Computed values

Crystal  Symmetry  Method  Result
Y2VCoSi2C  Cm  r2SCAN meta-GGA  electrons per atom (filled shells, Y 4d) 2.1; electrons per atom (filled shells, V 3d) 4.0; band centre from the Fermi level (filled shells, V 3d) -2.03 eV; electrons per atom (filled shells, Co 3d) 7.9; band centre from the Fermi level (filled shells, Co 3d) -2.05 eV; electrons per atom (filled shells, Si 3p) 3.1
Mg2NiAuN  P4/mmm  r2SCAN meta-GGA  states at the Fermi level per eV per atom of its element (Ni 3d) 0.37; states at the Fermi level per eV per atom of its element (Au 5d) 0.014; states at the Fermi level per eV per atom of its element (N 2p) 0.16
yttrium manganese carbide (Y2Mn2C3)  C2/m, no. 12  r2SCAN meta-GGA  magnetic moment 0.00 μB per atom
Sc6MnGa2 intermetallic  P-62m, no. 189  r2SCAN meta-GGA  site moments (Mn) 3.55 μB; site moments (Ga) 0.07 μB
La6BiP2Se3  C2/m, no. 12  r2SCAN+rVV10  plasma frequency 3.09 eV; rms Fermi velocity 5.26 ×10⁵ m/s; resistivity times mean free path 28.5 ×10⁻¹⁶ Ω m²; lowest plasma frequency 2.54 eV; highest plasma frequency 3.34 eV; resistivity times mean free path along best axis 24.6 ×10⁻¹⁶ Ω m²
K2Mg3GeAs4  C222, no. 21  HSE06 hybrid DFT  calculated least direct gap 1.48 eV; calculated band gap with spin-orbit coupling 1.09 eV
Sr2CeNpN4  P2/m  r2SCAN meta-GGA  magnetisation 0.26 T
palladium niobium sulfide (PdNb4S8)  P6_3/mmc, no. 194  r2SCAN meta-GGA  bulk modulus 81 GPa
K3MnPu2S6  C2/m  r2SCAN+rVV10  electrons per atom (filled shells, K 3p) 6.0; band centre from the Fermi level (filled shells, K 3p) -14.11 eV; electrons per atom (filled shells, Mn 3d) 5.2; band centre from the Fermi level (filled shells, Mn 3d) -3.25 eV; electrons per atom (filled shells, Pu 6d) 2.2; electrons per atom (filled shells, Pu 5f) 5.1
Ca2Cu3Ga4Al intermetallic  P-4m2, no. 115  r2SCAN meta-GGA  states at the Fermi level 0.37 per eV per atom
CuAg2Zn4  C2/m  r2SCAN meta-GGA  mean Bader charge (Cu) -0.12 e; mean Bader charge (Ag) -0.19 e; mean Bader charge (Zn) 0.13 e
Zr2GaAl3 intermetallic  R-3m, no. 166  r2SCAN meta-GGA  interband ε2 (0.5 eV) 59; interband ε2 (0.75 eV) 39; interband ε2 (1 eV) 34; interband ε2 (1.25 eV) 31; interband ε2 (1.5 eV) 35; interband ε2 (2 eV) 30
yttrium tungsten aluminum germanide (Y3WAl3Ge2)  P-62m, no. 189  r2SCAN meta-GGA  nearest neighbours (W–Al) 2.71 Å; nearest neighbours (Al–Ge) 2.75 Å; nearest neighbours (Y–W) 3.00 Å
Mg5PdAu2 intermetallic  Pbam, no. 55  r2SCAN meta-GGA  formation energy -0.53 eV per atom
MgMoO4·H2O  P-1, no. 2  HSE06 hybrid DFT  calculated band gap 5.70 eV
mercury indium bromide (HgIn5Br6)  C2/m, no. 12  r2SCAN+rVV10  calculated least direct gap 0.32 eV; calculated band gap with spin-orbit coupling 0.22 eV
Hf4Ni2Ga5 intermetallic  P2/m, no. 10  r2SCAN meta-GGA  states at the Fermi level per eV per atom of its element (Hf 5d) 0.63; states at the Fermi level per eV per atom of its element (Ni 3d) 0.39; states at the Fermi level per eV per atom of its element (Ga 4s) 0.027; states at the Fermi level per eV per atom of its element (Ga 4p) 0.21
Y2CuSn intermetallic  P2_1/m, no. 11  r2SCAN meta-GGA  states at Fermi level with spin-orbit coupling 0.46 per eV per atom
potassium strontium uranium selenide (K3Sr2USe6)  C2/m, no. 12  r2SCAN+rVV10  energy above hull 0.0 meV/atom; cohesive energy 4.23 eV/atom; density 4.49 g/cm³; formation energy with spin-orbit coupling -1.832 eV/atom
NaSrCrH6  F-43m  r2SCAN meta-GGA  mean Bader charge (Na) 0.87 e; mean Bader charge (Sr) 1.53 e; mean Bader charge (Cr) 1.17 e; mean Bader charge (H) -0.59 e
lanthanum yttrium rhodium boride (LaYRh6B4)  Pmmm, no. 47  r2SCAN meta-GGA  electrons per atom (filled shells, Rh 4d) 8.2; band centre from the Fermi level (filled shells, Rh 4d) -3.27 eV; electrons per atom (filled shells, B 2p) 2.4; band centre from the Fermi level (filled shells, B 2p) -4.23 eV
CaBr2·H2O  Pnma, no. 62  r2SCAN+rVV10  volume 17.0 Å³ per atom
Rb3Pu(PO4)2  C2/m, no. 12  r2SCAN+U  magnetic moment 0.36 μB per atom
magnesium manganese telluride (MgMn2Te4)  Fd-3m, no. 227  r2SCAN+rVV10  formation energy -0.56 eV per atom